Calculated properties

Crystal  Symmetry  System  Functional  Remark  Result
WMoS4  Amm2  electrons  r2SCAN with spin–orbit coupling  The undoped crystal's own electrons and holes change the coefficient by 10 μV/K or more up to 10¹⁸ per cm³ at 900 K, and the second set's often at heavier doping and lower temperature too. Those values hang on the gap, and on giving electrons and holes the same relaxation time. r2SCAN usually makes a gap too narrow. HSE06 gives these bands a gap of 1.49 eV  thermopower at 600 K for a doping level of 1e+18 cm⁻³ -695 μV/K; thermopower at 600 K for a doping level of 1e+19 cm⁻³ -497 μV/K; thermopower at 600 K for a doping level of 1e+20 cm⁻³ -304 μV/K; thermopower at 600 K for a doping level of 1e+21 cm⁻³ -134 μV/K
La6Al2SiS14  P3  -  r²SCAN  -  volume per atom 23 Å^3/atom
CaMnSe$_2$O$_8$  I$\bar{4}$m2  -  r2SCAN+U  -  highest phonon frequency ω$_{max}$ 959 cm^-1; highest zone-center longitudinal optical phonon frequency 958 cm^-1; phonon band centre 381 cm^-1; Θ$_D$ from the first moment of the phonon DOS 730 K; largest gap in the phonon spectrum 331 cm^-1; E$_{ZPE}$ 70.8 meV atom⁻¹
AgZnGaSe3  Cm  -  r2SCAN with spin–orbit coupling  The undoped crystal's own electrons and holes change the coefficient by 10 μV/K or more up to 10¹⁸ per cm³ at 600 K and up to 10¹⁹ at 900 K, and the second set's often at heavier doping and lower temperature too. Those values, of which some even have their sign reversed, hang on the gap, and on giving electrons and holes the same relaxation time. r2SCAN usually makes a gap too narrow. HSE06 gives these bands a gap of 1.14 eV  largest principal value of the undoped σ/τ tensor at 600 K 0.029 ×10¹⁸ per Ω m s; largest principal value of the undoped σ/τ tensor at 900 K 0.31 ×10¹⁸ per Ω m s; electrical conductivity divided by relaxation time (undoped, second-best conducting axis, 600 K) 0.018 ×10¹⁸ per Ω m s; electrical conductivity divided by relaxation time (undoped, second-best conducting axis, 900 K) 0.19 ×10¹⁸ per Ω m s; relaxation-time-normalized conductivity at 600 K (undoped, third-highest principal value) 0.016 ×10¹⁸ per Ω m s; relaxation-time-normalized conductivity at 900 K (undoped, third-highest principal value) 0.16 ×10¹⁸ per Ω m s
Ti$_6$O  P$\bar{3}$1m  Ti 2p core electrons, reference: titanium, in space group 194  r²SCAN  -  E$_B$ referred to the Fermi level 453.81 eV; binding energy shift ΔE$_B$ 0.01 eV; initial-state shift -0.02 eV; final-state screening contribution to the chemical shift 0.03 eV
ZnY$_2$BaO$_5$  Pnma  -  r²SCAN  -  energy above the ground-state hull 1 meV atom⁻¹; cohesive energy (E$_{coh}$) 6.05 eV atom⁻¹; density 6.14 g/cm³
In$_2$Ba  Imma  conduction-band electrons  HSE06 with spin–orbit coupling  -  thermopower at room temperature for a doping level of 1e+18 cm⁻³ 1 μV/K; thermopower at room temperature for a doping level of 1e+19 cm⁻³ 1 μV/K; thermopower at room temperature for a doping level of 1e+20 cm⁻³ -1 μV/K; thermopower at room temperature for a doping level of 1e+21 cm⁻³ 0 μV/K
V$_3$Te$_4$  C2/m  -  r²SCAN  -  absolute value of the spin moment μ$_S$ at the V site (SOC included) 2.27 Bohr magnetons; absolute value of the spin moment μ$_S$ at the Te site (SOC included) 0.14 Bohr magnetons; net spin moment μ$_S$ from a spin-orbit calculation 7.06 μB per formula unit
SiO$_2$  P2$_1$/c  -  r²SCAN  -  mean energy of the longitudinal polar phonons 104 meV
marcasite-type RuTe2  Pnnm  -  r²SCAN  -  average linear thermal expansivity at room temperature 7.5 10⁻⁶/K; mean coefficient of linear thermal expansion from 300 to 1000 K 7.9 10⁻⁶/K; coefficient of thermal expansion at room temperature in the full quasiharmonic approximation 7.8 10⁻⁶/K; average Gruneisen parameter at room temperature 1.51; (∂P/∂T)_V at room temperature 2.6 MPa/K; relative volume increase due to zero-point motion 0.31 % of volume
K2IBr  R-3m  -  r2SCAN+rVV10  -  c$_v$ at 298 K 0.344 J g⁻¹ K⁻¹
GaInCu$_2$Te$_2$Se$_2$  C2  -  HSE06 with spin–orbit coupling  -  Seebeck coefficient S (undoped, DOS scattering, 600 K) -710 μV/K; Seebeck coefficient S (undoped, DOS scattering, 900 K) -475 μV/K